DFT results

| Compound | Symmetry | System | Method | Work function [eV] |
|---|---|---|---|---|
| CoCu₂Al₈ (001) | C2/m | slab thickness = 14.9 Å | r²SCAN | 4.26 |